First-principles data

| Crystal | Case | Method | Remark | Result |
|---|---|---|---|---|
| gas-phase ligand exchange Ti(N(CH3)2)2Cl2 + Si2H6 → TiH(N(CH3)2)Cl2 + CH3N(CH3)SiH2SiH3 | - | ωB97M-V//ωB97X-D3(BJ) | - | Eckart tunneling correction factor for the highest transition state at 100 °C 1; Eckart tunneling correction factor for the highest transition state at 200 °C 1; Eckart tunneling correction factor for the highest transition state at 300 °C 1; Eckart tunneling correction factor for the highest transition state at 400 °C 1 |
| the product complex of the gas-phase ligand exchange MoO2(acac)2 + BH3 → MoH(O)2(acac) + BH2OC(CH3)(CHC(CH3)(O)) | singlet; acac: acetylacetonate | ωB97M-V//ωB97X-D3(BJ) | not checked against measurements | ΔH(298 K) relative to separated reactants -110.0 kJ/mol |
| intermediate state in Ga-N bond cleavage by HF(aq) in GaN modeled as the cluster GaF2(H2O)-NHGa(OH)2(H2O) | 3 further explicit waters, etchant at 1 mol/L, a path on which the metal first binds the new group; at this point: with the bond whole and a new group other than water on the metal | ωB97M-V/SMD//B3LYP-D4 | - | Ga–N(leaving group) Wiberg bond index 0.52; q_IAO(central Ga) 1.42 e; IAO-derived partial atomic charge on the N being displaced -0.95 e |
| CH3 on ruthenium(0001) with a Me-amd precoverage of 3.1 per nm² | 1.59 nm² cell, Me-amd: N,N'-dimethylacetamidinate | rev-vdW-DF2 | - | Bader net charge Q_ads -0.34 e; work function change upon adsorption, ΔΦ 0.12 eV; maximum harmonic vibrational wavenumber of the adsorbate 2871 cm^-1 |
| adsorbate-free hexagonal La2O3(0001) | C atom (bonded to H and 2 C; one of 3 alike) of intact adsorbed pyridine, adsorbed at an areal density of 0.83/nm² | r²SCAN ΔSCF on r²SCAN+rVV10 geometries | not checked against measurements; a little less sure, as it converged slowly | ΔBE(C 1s) relative to C bonded to H and 2 C in gas-phase pyridine, 3-atom average -0.49 eV; final-state (screening) part of the C 1s shift (relative to C bonded to H and 2 C in gaseous pyridine, a mean over 3 such atoms) -1.30 eV |
| amorphous WO3 network | reaction W-O + H2S → W-SH + H-O of one molecule with one W-O bond, scission of a representative 1.81 Å bond, with 4 O around the attacked tungsten and 2 W subtending 124° at the leaving oxygen | r²SCAN+rVV10 | a learned potential made the glass; its cells are open ones, with large voids; the attacked bond doesn't fully break | ZPE of the transition state minus that of the free gas and the empty glass 0.00 eV; zero-point energy correction to the reaction energy (relative to the free gas and the empty glass) 0.15 eV |
| H diffusion along the Σ11 (332)[1-10] symmetric tilt grain boundary in bcc Mo | - | r2SCAN meta-GGA | this method missed its lab check | energy change on segregation from the lowest-energy site in bulk Mo (negative if energetically favourable) -0.82 eV |
| aqueous reaction CH3C(O)OOH + H16GeOSi9 (SMILES O[Si]12[SiH2][SiH]3[SiH2][SiH]([SiH2][SiH]([SiH2]3)[GeH2]1)[SiH2]2) → CH3COOH + H16GeO2Si9 (SMILES O[Si]12[O][GeH2][SiH]3[SiH2][SiH]([SiH2][SiH]([SiH2]3)[SiH2]1)[SiH2]2) | undissociated solutes at 1 mol L⁻¹ in pure water, no explicit solvent molecules | ωB97M-V/C-PCM//B3LYP-D4 | checked against only a few measurements | ΔG of reaction (25 °C) -426.2 kJ/mol |
| monoclinic zirconia | F–Ga complex (FO–GaZr), charge +1, spin 1/2, on the O site with 3 Zr at a mean 2.09 Å, about C1 symmetry, nucleus: O with 3 Zr at 2.04 to 2.19 Å, 2.8 Å from the atom with the most spin | DD-PBE0 on HSE06 geometries | a lower, rearranged state exists; the sign means little, as η is near 1 | ¹⁷O CQ 0.99 MHz |
| adsorbed CH3CH(CH3)NC(CH3)N → adsorbed CH3CH(CH3)NCCH3 + adsorbed N on θ-CuAl2(101) with Al/Cu termination | - | optB88-vdW//rev-vdW-DF2 | the same calculation in rev-vdW-DF2 missed its lab check; the surface itself rearranges | activation energy from the adsorbed reactant 1.01 eV |
| α-quartz silica | substitutional Tc impurity at the Si site (TcSi), charge 0, spin 1/2, about C2 symmetry, nucleus: Si with 4 O at 1.61 to 1.62 Å, 3.16 Å from the atom with the most spin, mean of 2 alike | HSE06 hybrid DFT | the ground state is unsure; the isotropic part lacks core polarization | Si-29 contact hyperfine constant -19.2 MHz; anisotropic HF interaction constant b for ²⁹Si (defined by A∥ = a + 2b) -1.74 MHz |
| baddeleyite-type hafnium oxide | Nb–O complex (Nb_Hf–O_i), charge 0, spin 1/2, about C1 symmetry, nucleus: O with 1 O at 2.03 Å and 3 Hf at 2.08 to 2.20 Å, 2.03 Å from the atom with the most spin | PBEsol on HSE06 geometries | this charge is never the stable one | ¹⁷O isotropic hyperfine coupling constant -33.8 MHz; anisotropic ¹⁷O hyperfine coupling constant b (A∥ = a + 2b) -62.0 MHz; ¹⁷O CQ -3.88 MHz; spin-up minus spin-down electron count in the atom's Voronoi cell 0.383 electrons |